Relaxed structures from a DFT study of a regular Ge-O bond near the interface of GeO2 on Ge(001)

They can include metastable forms and reference structures, such as a clean host or a free molecule. Learned potentials proposed many of the starting structures, and made any amorphous part.

A reaction's end (Ge124H8O64), relaxed in r2SCAN:
196
Lattice="11.3532 0 0 0 11.3532 0 0.4811 -0.3806 28.5721" pbc="T T T"
H 4.419 9.296 0.039
O 5.025 4.872 0.062
O 5.828 0.585 0.499
O 8.606 8.237 0.736
O 3.185 2.843 0.774
H 11.174 5.468 1.003
Ge 7.217 1.369 1.302
Ge 2.069 7.463 1.254
Ge 9.8 9.478 1.252
Ge 2.01 1.664 1.425
Ge 4.303 4.05 1.461
Ge 10.218 4.404 1.538
Ge 3.906 9.195 1.458
Ge 7.479 7.133 1.626
Ge 0.224 8.415 2.618
Ge 8.633 11.191 2.604
Ge 0.212 2.77 2.727
Ge 2.972 5.651 2.707
Ge 3.092 11.201 2.689
Ge 5.926 2.806 2.795
Ge 5.766 8.373 2.834
Ge 8.765 5.631 3.014
Ge 10.093 1.277 4.043
Ge 4.519 1.278 4.14
Ge 1.55 9.896 4.111
Ge 7.224 9.874 4.143
Ge 1.584 4.216 4.162
Ge 4.421 6.92 4.239
Ge 10.247 7.078 4.244
Ge 7.279 4.184 4.277
Ge 3.047 2.745 5.506
Ge 2.984 8.437 5.54
Ge 0.136 11.274 5.546
Ge 8.731 2.704 5.558
Ge 0.229 5.602 5.65
Ge 8.707 8.48 5.55
Ge 5.888 11.275 5.628
Ge 5.833 5.558 5.673
Ge 1.588 1.35 6.925
Ge 7.313 1.333 7.026
Ge 4.419 4.123 7.036
Ge 10.122 4.157 6.987
Ge 1.631 7.026 7.039
Ge 7.288 7.039 6.97
Ge 4.423 9.839 6.973
Ge 10.097 9.876 7.015
Ge 2.994 -0.077 8.35
Ge 5.87 2.735 8.43
Ge 0.2 2.75 8.391
Ge 3.033 5.588 8.446
Ge 8.682 5.595 8.367
Ge 0.168 8.432 8.413
Ge 5.859 8.435 8.396
Ge 8.704 -0.072 8.461
Ge 4.407 1.314 9.795
Ge 10.149 1.352 9.846
Ge 1.589 4.164 9.839
Ge 7.283 4.196 9.812
Ge 4.471 7.011 9.845
Ge 10.073 7.007 9.807
Ge 7.258 9.849 9.842
Ge 1.613 9.854 9.799
Ge 0.206 -0.109 11.23
Ge 5.793 -0.101 11.221
Ge 3.029 2.74 11.238
Ge 8.724 2.81 11.22
Ge 11.485 5.588 11.208
Ge 3.044 8.458 11.23
Ge 5.876 5.585 11.263
Ge 8.669 8.42 11.258
Ge 7.229 1.381 12.52
Ge 1.635 1.284 12.648
Ge 1.562 7.028 12.558
Ge 10.129 9.839 12.644
Ge 4.437 4.17 12.667
Ge 10.108 4.213 12.708
Ge 7.25 7.013 12.711
Ge 4.433 9.854 12.73
Ge 8.617 -0.04 13.886
Ge 11.559 2.7 14.005
Ge 2.928 5.606 13.971
Ge 5.891 2.738 14.05
Ge 11.579 8.409 14.065
Ge 3.022 -0.084 14.179
Ge 8.705 5.67 14.157
Ge 5.817 8.41 14.166
Ge 10.06 1.287 15.317
Ge 1.613 4.123 15.397
Ge 7.381 9.867 15.411
Ge 4.555 1.292 15.54
Ge 7.263 4.187 15.494
Ge 4.188 7.03 15.501
Ge 10.202 7.055 15.593
Ge 1.565 9.827 15.594
Ge 8.979 2.957 16.742
Ge 5.545 5.443 16.703
Ge 11.037 10.905 16.703
Ge 3.34 3.028 16.779
Ge 11.398 5.302 16.829
Ge 9.272 9.046 16.761
Ge 6.004 -0.169 16.883
Ge 2.896 8.449 17.192
O 10.1 4.191 17.313
O 4.431 4.274 17.473
H 6.835 0.696 17.831
O 6.264 6.554 17.888
O 11.567 0.458 18.119
H 0.748 5.626 18.125
O 2.604 2.266 18.187
O 8.521 2.239 18.308
Ge 4.673 9.721 18.313
O 8.544 8.858 18.387
O 1.956 7.634 18.534
H 10.836 0.557 18.763
O 3.812 10.975 19.209
O 6.642 3.966 19.405
O 10.594 7.135 19.382
Ge 6.161 7.119 19.535
O 5.549 8.755 19.538
Ge 2.424 2.735 19.845
Ge 8.14 3.105 19.771
Ge 0.789 7.901 19.809
Ge 9.081 7.953 19.786
O 9.782 0.155 20.031
O 0.919 3.602 20.004
O 0.503 9.623 19.965
O 7.758 6.931 20.239
O 3.688 3.841 20.282
O 9.469 4.076 20.357
H 9.065 0.621 20.502
Ge 5.311 4.366 20.516
O 5.158 6.099 20.544
Ge 3.759 0.157 20.855
O 2.454 1.327 20.894
O 7.811 1.879 20.995
Ge 10.555 10.253 20.97
O 5.298 0.896 21.23
Ge 10.971 3.669 21.166
O 9.39 8.961 21.183
O 1.274 7.262 21.37
O 3.504 10.104 21.842
Ge 6.372 2.006 22.021
O 10.809 2.135 21.953
O 5.868 3.681 22.034
O 11.235 4.907 22.344
O 5.74 8.289 22.505
O 11.134 10.739 22.515
Ge 0.549 6.456 22.751
Ge 4.501 9.418 23.095
Ge 11.313 0.996 23.166
O 10.558 7.318 23.517
O 6.833 1.638 23.639
O 1.619 1.047 23.684
O 3.603 2.949 23.73
O 7.791 6.354 23.698
Ge 6.221 7.142 23.771
O 1.853 6.164 23.885
O 4.8 6.095 24.019
O 5.15 10.78 23.973
H 4.083 3.708 24.084
O 3.346 8.58 24.103
Ge 6.622 0.156 24.527
O 10.217 1.157 24.501
O 8.105 10.585 24.465
Ge 9.332 6.642 24.59
Ge 3.297 6.897 24.556
Ge 2.293 2.308 24.678
O 1.003 3.475 24.861
O 6.199 8.288 25.106
O 10.052 5.167 25.196
Ge 9.481 -0.147 25.423
O 10.591 9.853 25.484
Ge 11.307 4.256 26.008
O 8.865 7.657 25.962
O 2.934 1.592 26.137
O 6.429 0.681 26.189
O 3.196 6.689 26.291
O 1.788 10.201 26.422
Ge 7.224 8.028 26.486
H 9.089 0.386 26.773
O 0.554 7.711 26.793
Ge 11.621 9.428 26.813
O 10.479 2.981 26.879
Ge 2.74 0.141 27.077
O 0.969 5.082 27.186
O 6.492 6.628 27.216
Ge 1.814 6.623 27.396
O 7.05 9.499 27.424
O 4.276 10.71 27.39
Ge 6.007 10.938 27.474
O 8.155 4.352 27.637
Ge 9.4 3.256 28.239
O 10.876 9.876 28.343
Ge 6.989 5.429 28.406
O 1.85 0.569 28.52
O 8.645 1.687 28.549

A reaction's end (Ge124H8O64), relaxed in HSE06:
196
Lattice="11.3532 0 0 0 11.3532 0 0.4811 -0.3806 28.5721" pbc="T T T"
O 4.999 4.841 0.15
H 4.318 9.321 0.082
O 5.805 0.533 0.589
O 8.577 8.233 0.816
O 3.154 2.819 0.864
H 11.161 5.42 1.038
Ge 7.204 1.347 1.335
Ge 2.026 7.431 1.293
Ge 9.762 9.472 1.329
Ge 1.97 1.643 1.483
Ge 4.271 4.023 1.538
Ge 10.188 4.357 1.548
Ge 3.853 9.172 1.515
Ge 7.452 7.112 1.67
Ge 0.188 8.387 2.67
Ge 3.045 11.173 2.748
Ge 8.599 11.18 2.673
Ge 0.173 2.743 2.78
Ge 5.905 2.773 2.845
Ge 2.932 5.631 2.763
Ge 5.73 8.349 2.873
Ge 8.737 5.589 3.039
Ge 10.064 1.254 4.108
Ge 4.485 1.249 4.188
Ge 1.544 4.193 4.214
Ge 1.511 9.865 4.17
Ge 7.181 9.851 4.192
Ge 7.253 4.157 4.325
Ge 4.387 6.902 4.289
Ge 10.211 7.039 4.284
Ge 3.013 2.72 5.552
Ge 8.7 2.68 5.615
Ge 2.952 8.412 5.595
Ge 8.669 8.449 5.588
Ge 0.102 11.244 5.608
Ge 5.804 5.534 5.72
Ge 0.193 5.577 5.705
Ge 5.849 11.246 5.682
Ge 1.56 1.323 6.981
Ge 10.091 4.128 7.045
Ge 7.259 7.014 7.021
Ge 4.391 9.811 7.033
Ge 7.28 1.303 7.077
Ge 4.388 4.095 7.082
Ge 1.6 6.999 7.092
Ge 10.058 9.839 7.064
Ge 2.966 -0.101 8.409
Ge 8.656 5.572 8.423
Ge 8.67 -0.107 8.513
Ge 0.169 2.72 8.451
Ge 5.839 2.705 8.479
Ge 3.001 5.556 8.498
Ge 5.827 8.403 8.454
Ge 11.489 8.404 8.465
Ge 1.578 9.83 9.85
Ge 4.382 1.289 9.856
Ge 10.114 1.316 9.902
Ge 1.564 4.131 9.899
Ge 7.251 4.171 9.857
Ge 4.435 6.98 9.901
Ge 10.061 6.971 9.869
Ge 7.23 9.814 9.901
Ge 5.766 -0.132 11.28
Ge 11.535 -0.133 11.292
Ge 3 2.709 11.305
Ge 8.693 2.789 11.265
Ge 5.836 5.544 11.313
Ge 11.478 5.557 11.284
Ge 3 8.427 11.28
Ge 8.652 8.382 11.307
Ge 7.191 1.374 12.57
Ge 1.608 1.257 12.725
Ge 4.397 4.143 12.74
Ge 1.554 6.999 12.652
Ge 7.231 6.962 12.741
Ge 10.116 9.795 12.695
Ge 10.093 4.169 12.761
Ge 4.381 9.825 12.773
Ge 8.617 -0.048 13.892
Ge 5.824 2.691 14.121
Ge 11.558 2.693 14.095
Ge 2.938 5.596 14.089
Ge 8.675 5.608 14.192
Ge 5.787 8.367 14.156
Ge 11.545 8.366 14.154
Ge 2.977 -0.129 14.257
Ge 7.319 9.858 15.335
Ge 10.057 1.24 15.366
Ge 1.594 4.132 15.52
Ge 7.238 4.124 15.525
Ge 4.494 1.246 15.636
Ge 4.259 7.02 15.599
Ge 10.138 6.987 15.647
Ge 1.56 9.76 15.701
Ge 9.165 9.009 16.666
Ge 10.932 10.785 16.719
Ge 8.907 2.846 16.774
Ge 5.619 5.417 16.807
Ge 3.314 3.017 16.897
Ge 11.306 5.258 16.939
Ge 5.999 11.121 16.895
O 10.033 4.086 17.27
Ge 2.938 8.383 17.267
O 4.489 4.219 17.474
H 6.863 0.635 17.808
O 6.432 6.364 18.069
O 10.981 0.18 18.344
O 8.457 2.118 18.332
H 0.502 5.548 18.316
O 8.409 9.12 18.277
O 2.549 2.441 18.388
Ge 4.712 9.687 18.39
O 2.021 7.356 18.457
O 10.609 7.654 19.225
O 4.06 11.062 19.297
O 6.773 3.878 19.564
Ge 6.436 7.138 19.627
O 5.538 8.634 19.557
O 1.319 9.681 19.575
Ge 0.914 7.976 19.688
Ge 8.273 2.993 19.82
Ge 9.141 8.585 19.773
Ge 11.354 10.788 19.863
Ge 2.658 2.972 20.041
O 9.692 3.934 20.152
O 3.882 4.19 20.238
O 8.068 7.281 20.253
O 1.171 3.753 20.468
O 10.077 9.848 20.587
Ge 5.532 4.414 20.689
Ge 4.043 0.242 20.937
O 5.689 6.134 20.863
O 0.439 0.671 20.979
O 3.006 1.621 21.076
O 7.715 9.772 21.055
O 8.051 1.932 21.188
Ge 11 3.848 21.293
O 5.646 0.688 21.448
O 1.178 7.53 21.363
H 7.046 9.319 21.595
H 8.303 10.259 21.642
O 3.541 10.27 21.943
Ge 6.591 1.965 22.145
O 10.905 5.346 22.135
O 5.879 3.556 22.17
O 10.749 2.655 22.528
Ge 11.378 1.041 22.626
O 5.73 8.473 22.612
Ge 0.411 6.72 22.711
O 10.192 -0.078 23.2
Ge 4.447 9.547 23.23
O 10.435 7.531 23.565
O 1.365 0.997 23.74
O 3.436 2.899 23.694
O 7.705 6.434 23.678
O 6.977 1.617 23.793
O 1.715 6.311 23.806
Ge 6.121 7.18 23.773
O 4.665 6.178 23.919
H 3.939 3.617 24.087
O 3.268 8.651 24.138
O 5.076 10.844 24.207
Ge 3.176 6.954 24.522
O 7.968 10.442 24.511
Ge 2.128 2.276 24.649
Ge 9.241 6.714 24.58
Ge 6.601 0.167 24.669
Ge 9.585 -0.258 24.838
O 0.979 3.557 24.908
O 10.023 5.247 25.115
O 6.045 8.216 25.184
H 9.578 1.036 25.627
O 10.439 9.803 25.612
Ge 11.218 4.318 25.993
O 8.731 7.624 25.995
O 2.8 1.582 26.1
O 3.062 6.668 26.241
O 6.496 0.664 26.334
Ge 7.104 7.99 26.536
O 1.673 10.271 26.455
O 10.368 3.018 26.809
O 0.507 7.778 26.904
Ge 11.537 9.482 26.901
Ge 2.67 0.177 27.104
O 0.817 5.142 27.212
O 6.417 6.585 27.285
Ge 1.74 6.635 27.417
O 4.216 10.779 27.425
O 6.907 9.436 27.49
Ge 5.951 10.919 27.564
O 8.104 4.322 27.701
Ge 9.357 3.213 28.238
O 10.839 9.911 28.446
Ge 6.946 5.401 28.462
O 1.811 0.613 28.554
O 8.625 1.642 28.568

A reaction's end (Ge124H8O64), relaxed in HSE06:
196
Lattice="11.3532 0 0 0 11.3532 0 0.4811 -0.3806 28.5721" pbc="T T T"
O 1.337 0.949 0.01
O 5.024 4.84 0.119
H 4.385 9.266 0.073
O 5.843 0.512 0.579
O 8.595 8.226 0.797
O 3.17 2.813 0.851
H 11.196 5.415 1.048
Ge 7.231 1.344 1.313
Ge 2.044 7.434 1.267
Ge 9.779 9.476 1.28
Ge 1.992 1.637 1.481
Ge 4.293 4.023 1.505
Ge 10.213 4.35 1.532
Ge 3.882 9.16 1.495
Ge 7.47 7.103 1.645
Ge 0.209 8.398 2.632
Ge 8.627 11.177 2.644
Ge 2.953 5.631 2.73
Ge 3.08 11.168 2.726
Ge 0.195 2.739 2.767
Ge 5.929 2.774 2.814
Ge 5.754 8.339 2.857
Ge 8.759 5.585 3.014
Ge 10.086 1.247 4.085
Ge 1.536 9.864 4.14
Ge 4.516 1.248 4.158
Ge 1.57 4.194 4.185
Ge 10.235 7.043 4.245
Ge 7.207 9.848 4.161
Ge 7.275 4.154 4.299
Ge 4.408 6.893 4.265
Ge 3.04 2.718 5.518
Ge 8.722 2.677 5.587
Ge 2.973 8.408 5.564
Ge 8.695 8.447 5.552
Ge 0.128 11.241 5.58
Ge 5.826 5.529 5.693
Ge 0.216 5.581 5.667
Ge 5.877 11.245 5.652
Ge 1.586 1.325 6.946
Ge 7.304 1.3 7.048
Ge 10.116 4.131 7.009
Ge 7.285 7.014 6.985
Ge 4.413 9.811 6.996
Ge 10.081 9.834 7.029
Ge 4.41 4.089 7.051
Ge 1.621 6.996 7.06
Ge 2.988 -0.101 8.373
Ge 0.198 2.725 8.412
Ge 5.86 2.701 8.446
Ge 8.68 5.573 8.386
Ge 0.155 8.399 8.43
Ge 5.855 8.406 8.414
Ge 8.694 -0.112 8.477
Ge 3.024 5.552 8.461
Ge 4.401 1.288 9.822
Ge 7.275 4.169 9.816
Ge 10.078 6.972 9.837
Ge 1.597 9.826 9.807
Ge 10.145 1.313 9.852
Ge 1.588 4.134 9.868
Ge 4.463 6.979 9.851
Ge 7.249 9.818 9.869
Ge 0.2 -0.138 11.247
Ge 5.784 -0.128 11.249
Ge 8.721 2.78 11.209
Ge 11.497 5.56 11.249
Ge 3.03 8.427 11.223
Ge 3.024 2.71 11.273
Ge 5.861 5.546 11.267
Ge 8.669 8.387 11.277
Ge 7.226 1.376 12.525
Ge 1.589 7.007 12.597
Ge 1.628 1.245 12.678
Ge 4.431 4.148 12.698
Ge 10.11 4.152 12.709
Ge 7.242 6.966 12.703
Ge 4.393 9.819 12.73
Ge 10.13 9.808 12.664
Ge 8.618 -0.049 13.877
Ge 11.569 2.67 14.04
Ge 2.956 5.594 14.034
Ge 5.882 2.71 14.073
Ge 8.696 5.598 14.127
Ge 0.238 8.388 14.094
Ge 5.787 8.364 14.122
Ge 2.999 -0.127 14.215
Ge 10.049 1.261 15.348
Ge 7.308 9.852 15.319
Ge 1.619 4.104 15.437
Ge 7.254 4.167 15.513
Ge 10.198 6.959 15.531
Ge 4.546 1.253 15.551
Ge 4.245 7.026 15.558
Ge 1.575 9.778 15.687
Ge 9.169 8.922 16.567
Ge 10.894 10.744 16.662
Ge 8.935 2.914 16.77
Ge 3.361 3.001 16.792
Ge 5.612 5.452 16.787
Ge 5.992 -0.219 16.881
Ge 11.366 5.255 16.854
Ge 2.938 8.391 17.244
O 10.097 4.11 17.305
O 4.492 4.226 17.417
H 6.877 0.649 17.776
O 6.377 6.42 18.059
O 2.651 2.291 18.241
H 0.663 5.617 18.164
O 8.471 8.822 18.191
O 8.567 2.126 18.339
O 10.788 0.127 18.367
H 10.11 0.826 18.448
Ge 4.666 9.724 18.371
O 2.071 7.425 18.509
O 10.634 7.277 19.309
O 0.766 9.658 19.332
O 3.86 11.001 19.276
O 6.759 3.869 19.514
O 5.544 8.727 19.543
Ge 6.323 7.173 19.636
Ge 0.871 7.963 19.687
Ge 9.202 8.237 19.668
Ge 2.586 2.88 19.878
Ge 8.235 2.955 19.856
O 1.038 3.657 20.011
O 3.817 4.07 20.151
Ge 10.977 10.735 20.219
O 9.575 3.925 20.349
O 7.916 7.3 20.352
O 10.071 0.911 20.541
Ge 5.458 4.381 20.595
O 9.689 9.583 20.644
O 5.503 6.109 20.755
Ge 3.831 0.186 20.923
H 9.245 0.753 21.022
O 2.734 1.54 20.981
O 7.824 1.88 21.164
Ge 11.098 3.758 21.183
O 5.422 0.753 21.35
O 1.206 7.616 21.367
O 0.755 -0.273 21.532
O 3.501 10.163 21.914
O 11.128 5.266 22.012
Ge 6.376 1.958 22.142
O 5.773 3.593 22.12
O 11.345 2.583 22.416
O 5.686 8.364 22.572
Ge 11.545 0.876 22.713
Ge 0.478 6.684 22.671
Ge 4.449 9.468 23.189
O 10.043 0.271 23.346
O 10.456 7.439 23.495
O 3.471 2.741 23.694
O 7.718 6.376 23.683
O 6.826 1.609 23.766
O 1.766 6.276 23.777
Ge 6.14 7.145 23.768
H 3.891 3.573 23.933
O 1.37 0.868 24.01
O 4.702 6.12 23.973
O 5.061 10.794 24.137
O 3.292 8.609 24.164
Ge 9.27 6.669 24.548
Ge 3.209 6.913 24.534
O 7.95 10.453 24.582
Ge 6.555 0.138 24.652
Ge 2.173 2.224 24.731
Ge 9.542 -0.203 24.941
O 1.112 3.582 24.984
O 10.067 5.202 25.081
O 6.096 8.216 25.155
O 10.517 9.822 25.513
H 9.473 0.939 25.929
Ge 11.263 4.305 25.993
O 8.787 7.612 25.957
O 2.883 1.593 26.201
O 6.414 0.66 26.311
O 3.065 6.625 26.252
Ge 7.16 7.994 26.499
O 1.723 10.234 26.483
O 10.408 3.002 26.799
Ge 11.551 9.481 26.849
O 0.509 7.774 26.88
Ge 2.702 0.149 27.134
O 0.786 5.158 27.252
O 6.467 6.588 27.253
Ge 1.736 6.636 27.41
O 6.952 9.431 27.47
O 4.229 10.725 27.491
Ge 5.966 10.896 27.557
O 8.138 4.319 27.681
Ge 9.389 3.208 28.216
Ge 6.973 5.399 28.428
O 10.804 9.909 28.379
O 8.649 1.642 28.548
